At the r2SCAN+SOC level, BiYRa2O6 (Fm-3m, No. 225) shows a r²SCAN energy gap with spin-orbit interaction of 2.62 eV.

According to r2SCAN+SOC, AlY9Si3S21 (R3, No. 146) has a r²SCAN energy gap with spin-orbit interaction of 2.53 eV.

According to r2SCAN+SOC, Cu2SrSe2 (P-3m1, No. 164) has a r²SCAN energy gap with spin-orbit interaction of 0.90 eV.

At the r2SCAN+SOC level, BeSeO4·4H2O (Cmce, No. 64) shows a r²SCAN energy gap with spin-orbit interaction of 4.99 eV.

At the r2SCAN+SOC level, Bi2YbCaCs2 (P-4m2, No. 115) shows a r²SCAN energy gap with spin-orbit interaction of 0.00 eV.

According to r2SCAN+SOC, ordered KMg0.5Cd0.5Sb (P-4m2, No. 115) has a r²SCAN energy gap with spin-orbit interaction of 0.67 eV.

According to r2SCAN+SOC, ordered Cs1.5Rb0.5SeO3 (P-3m1, No. 164) has a r²SCAN energy gap with spin-orbit interaction of 4.63 eV.

At the r2SCAN+SOC level, Sn2BiNaBr8 (P2/m, No. 10) shows a r²SCAN energy gap with spin-orbit interaction of 1.42 eV.

At the r2SCAN+SOC level, bismuthyl nitrate (Aem2, No. 39) shows a r²SCAN energy gap with spin-orbit interaction of 2.87 eV.

At the r2SCAN+SOC level, C8H18I4Si2 (P-1, No. 2) shows a r²SCAN energy gap with spin-orbit interaction of 3.18 eV.

At the r2SCAN+SOC level, CoAcSeO6 (P312, No. 149) shows a r²SCAN energy gap with spin-orbit interaction of 2.16 eV.

At the r2SCAN+SOC level, C8H12FNO4S (P-1, No. 2) shows a r²SCAN energy gap with spin-orbit interaction of 3.58 eV.

According to r2SCAN+SOC, C14H14N2O4S (P-1, No. 2) has a r²SCAN energy gap with spin-orbit interaction of 2.04 eV.

At the r2SCAN+SOC level, AgPS (Pnma, No. 62) shows a r²SCAN energy gap with spin-orbit interaction of 0.36 eV.

At the r2SCAN+SOC level, Hg2BrF3 (C2/m, No. 12) shows a r²SCAN energy gap with spin-orbit interaction of 1.51 eV.

According to r2SCAN+SOC, La2OS2 (Ibam, No. 72) has a r²SCAN energy gap with spin-orbit interaction of 1.41 eV.